Calculated properties

compound, space group, theory, result
GaPaCl5, C2/c, r²SCAN+rVV10, "electrons per atom (filled shells, Ga 4s) 2.0; band centre from the valence band top (filled shells, Ga 4s) -4.21 eV; electrons per atom (filled shells, Ga 4p) 0.7; electrons per atom (filled shells, Pa 6d) 2.0; electrons per atom (filled shells, Pa 5f) 1.8; band centre from the valence band top (filled shells, Pa 5f) -1.52 eV"
In6MoO12, "R-3, no. 148", r2SCAN, "electrons per atom (filled shells, In 5s) 0.5; band centre from the valence band top (filled shells, In 5s) -4.60 eV; electrons per atom (filled shells, In 5p) 0.7; band centre from the valence band top (filled shells, In 5p) -2.89 eV; electrons per atom (filled shells, Mo 4d) 3.3; band centre from the valence band top (filled shells, Mo 4d) -3.95 eV"
TlPbSbBr6, "P-31c, no. 163", r²SCAN+rVV10, "electrons per atom (filled shells, Sb 5s) 2.0; band centre from the valence band top (filled shells, Sb 5s) -7.93 eV; electrons per atom (filled shells, Sb 5p) 2.1; electrons per atom (filled shells, Br 4p) 5.4; band centre from the valence band top (filled shells, Br 4p) -2.32 eV"
Ti4InC2Sb, "P-6m2, no. 187", r2SCAN, "electrons per atom (filled shells, C 2p) 3.4; band centre from the Fermi level (filled shells, C 2p) -3.63 eV; electrons per atom (filled shells, Sb 5s) 1.6; band centre from the Fermi level (filled shells, Sb 5s) -10.28 eV; electrons per atom (filled shells, Sb 5p) 3.5"
SrPdPtIn, "R3m, no. 160", r2SCAN, "electrons per atom (filled shells, In 5p) 2.3; band centre from the Fermi level (filled shells, In 5p) -2.89 eV"
C22H40N6NiO2, P-1, r²SCAN+rVV10, "electrons per atom (filled shells, C 2p) 2.8; band centre from the valence band top (filled shells, C 2p) -6.13 eV; electrons per atom (filled shells, O 2p) 4.7; band centre from the valence band top (filled shells, O 2p) -5.14 eV"
Zr6O, P-31c, r2SCAN, "electrons per atom (filled shells, Zr 4d) 3.0; band centre from the Fermi level (filled shells, Zr 4d) -1.52 eV; electrons per atom (filled shells, O 2p) 4.8; band centre from the Fermi level (filled shells, O 2p) -7.03 eV"
LaAu9In2, R-3m, r2SCAN, "electrons per atom (filled shells, La 5d) 2.0; band centre from the Fermi level (filled shells, La 5d) -3.34 eV; electrons per atom (filled shells, La 4f) 0.2; band centre from the Fermi level (filled shells, La 4f) -2.46 eV; electrons per atom (filled shells, Au 5d) 9.7; band centre from the Fermi level (filled shells, Au 5d) -4.68 eV"
V12ZnGa3, "Pmmm, no. 47", r2SCAN, "electrons per atom (filled shells, Ga 4p) 2.7; band centre from the Fermi level (filled shells, Ga 4p) -2.92 eV"
MnNi12Sb3, P4/mmm, r2SCAN, "electrons per atom (filled shells, Mn 3d) 5.6; band centre from the Fermi level (filled shells, Mn 3d) -2.82 eV; electrons per atom (filled shells, Ni 3d) 8.9; band centre from the Fermi level (filled shells, Ni 3d) -2.12 eV; electrons per atom (filled shells, Sb 5s) 1.6; band centre from the Fermi level (filled shells, Sb 5s) -11.10 eV"
Hf5Sn3Se, "P63/mcm, no. 193", r2SCAN, "electrons per atom (filled shells, Se 4p) 4.4; band centre from the Fermi level (filled shells, Se 4p) -5.67 eV"
YHfPt4Si2, "Amm2, no. 38", r2SCAN, "electrons per atom (filled shells, Y 4d) 2.3; band centre from the Fermi level (filled shells, Y 4d) -3.32 eV; electrons per atom (filled shells, Hf 5d) 2.9; band centre from the Fermi level (filled shells, Hf 5d) -3.16 eV; electrons per atom (filled shells, Pt 5d) 8.9; band centre from the Fermi level (filled shells, Pt 5d) -4.18 eV"
CsAg3SeS, "P3m1, no. 156", r²SCAN+rVV10, "electrons per atom (filled shells, S 3p) 4.9; band centre from the valence band top (filled shells, S 3p) -2.38 eV"
Ba6AgTe2I3, C2/m, r²SCAN+rVV10, "electrons per atom (filled shells, Te 5p) 5.4; band centre from the Fermi level (filled shells, Te 5p) -3.43 eV; electrons per atom (filled shells, I 5p) 5.7; band centre from the Fermi level (filled shells, I 5p) -5.41 eV"
Tl8I4Br3F, "C2/m, no. 12", r²SCAN+rVV10, "electrons per atom (filled shells, Tl 6s) 1.9; band centre from the valence band top (filled shells, Tl 6s) -4.34 eV; electrons per atom (filled shells, Tl 6p) 0.7; band centre from the valence band top (filled shells, Tl 6p) -2.75 eV; electrons per atom (filled shells, I 5p) 5.2; band centre from the valence band top (filled shells, I 5p) -1.82 eV"
LiTl2LaBr6, "P21/c, no. 14", r²SCAN+rVV10, "electrons per atom (filled shells, Br 4p) 5.4; band centre from the valence band top (filled shells, Br 4p) -1.47 eV"
Sc3S2, "R-3m, no. 166", r2SCAN, "electrons per atom (filled shells, Sc 3d) 1.9; band centre from the Fermi level (filled shells, Sc 3d) -2.52 eV; electrons per atom (filled shells, S 3p) 4.8; band centre from the Fermi level (filled shells, S 3p) -5.53 eV"
CaLaIn6, "P4/mmm, no. 123", r2SCAN, "electrons per atom (filled shells, La 5d) 2.5; band centre from the Fermi level (filled shells, La 5d) -2.17 eV; electrons per atom (filled shells, La 4f) 0.1; band centre from the Fermi level (filled shells, La 4f) -1.19 eV; electrons per atom (filled shells, In 5s) 1.2; band centre from the Fermi level (filled shells, In 5s) -5.14 eV"
U2Co2Sn, P4/mbm, r2SCAN, "electrons per atom (filled shells, Sn 5s) 1.2; band centre from the Fermi level (filled shells, Sn 5s) -7.96 eV; electrons per atom (filled shells, Sn 5p) 2.5; band centre from the Fermi level (filled shells, Sn 5p) -3.06 eV"
ScRuPtAl, F-43m, r2SCAN, "electrons per atom (filled shells, Sc 3d) 1.9; band centre from the Fermi level (filled shells, Sc 3d) -3.14 eV; electrons per atom (filled shells, Ru 4d) 7.6; band centre from the Fermi level (filled shells, Ru 4d) -2.37 eV; electrons per atom (filled shells, Pt 5d) 8.9; band centre from the Fermi level (filled shells, Pt 5d) -4.51 eV"
Mg4Ni2GaAl, "P-6m2, no. 187", r2SCAN, "electrons per atom (filled shells, Al 3p) 3.1; band centre from the Fermi level (filled shells, Al 3p) -2.63 eV"
C11H11NO4, P21, r²SCAN+rVV10, "electrons per atom (filled shells, C 2p) 2.6; band centre from the valence band top (filled shells, C 2p) -4.52 eV; electrons per atom (filled shells, H 1s) 0.7; band centre from the valence band top (filled shells, H 1s) -5.36 eV; electrons per atom (filled shells, O 2p) 4.6; band centre from the valence band top (filled shells, O 2p) -3.99 eV"
ZrVB2, "Amm2, no. 38", r2SCAN, "electrons per atom (filled shells, Zr 4d) 3.0; band centre from the Fermi level (filled shells, Zr 4d) -2.48 eV; electrons per atom (filled shells, V 3d) 3.8; band centre from the Fermi level (filled shells, V 3d) -1.76 eV; electrons per atom (filled shells, B 2p) 2.6; band centre from the Fermi level (filled shells, B 2p) -3.79 eV"
BaSrCeZrO6, "P-1, no. 2", r2SCAN, "electrons per atom (filled shells, Zr 4d) 1.8; band centre from the valence band top (filled shells, Zr 4d) -2.38 eV; electrons per atom (filled shells, O 2p) 5.0; band centre from the valence band top (filled shells, O 2p) -1.36 eV"